First-principles data

Calculations on hexafluorobutadiene adsorbed on bare Ir(111) (non-dissociative adsorption, θ = 0.98 nm⁻²) with r2SCAN+rVV10 (remark: this method missed its lab check) yield an adsorption energy (negative if bound) of -3.55 eV. With rev-vdW-DF2//r2SCAN+rVV10, we obtain for MoCl₅ adsorbed on OH-terminated 4H-SiC(0001), with one OH on each top Si atom (non-dissociative adsorption, θ = 1.02 nm⁻²) (remark: not checked against measurements; the gap nearly closes, so it's sensitive to the cell and method; an idealized termination) an adsorption energy (negative if bound) of -0.39 eV.